Calculations on InN2Sc in C2/m (+1% biaxial strain parallel to (001), zero out-of-plane strain) with DFT-LDA yield an energy relative to the unstrained cell of 3.497 meV/atom and a mean in-plane stress, positive in tension of 4.658 GPa.

With MACE-MPA-0 (machine-learned potential), we obtain for HfSi8TaTiV in Cm (-1% uniaxial deformation along [010]) an energy relative to the unstrained cell of 1.031 meV/atom and a uniaxial stress, positive in tension of -2.285 GPa.

With DFT (PBEsol), we obtain for GaN7Sc5Y in Cm (+2.4% biaxial strain parallel to (001), zero out-of-plane strain) (remark: doubtful) an energy relative to the unstrained cell of 18.62 meV/atom.

With PET-OMat-S+D3(BJ) (machine-learned potential), we obtain for NbO4Y in P2/c (+0.75% (010) biaxial strain) an energy relative to the unstrained cell of 1.342 meV/atom and a mean in-plane stress, positive in tension of 2.282 GPa.

Calculations on Cu2InO4Sc in P-3m1 (-0.75% (11-20) biaxial strain) with DFT (PBE) yield an energy relative to the unstrained cell of 1.449 meV/atom and a mean in-plane stress, positive in tension of -2.132 GPa.

Calculations on MgO2Zn in Cm (-2% (001) biaxial strain) with PET-MAD-S 1.6+D3(BJ) (machine-learned potential) yield an energy relative to the unstrained cell of 6.363 meV/atom and a mean in-plane stress, positive in tension of -4.482 GPa.

With DFT (PBE), we obtain for Ba2ZrTiO6 in P4/mmm (-4.5% biaxial strain in the (001) plane) (remark: doubtful) an energy relative to the unstrained cell of 67.18 meV/atom.

With DFT (PBEsol), we obtain for MgO4SiZn in I212121 (under +1.5% shear between [010] and [100]) an energy relative to the unstrained cell of 0.493 meV/atom and a shear stress of 0.938 GPa.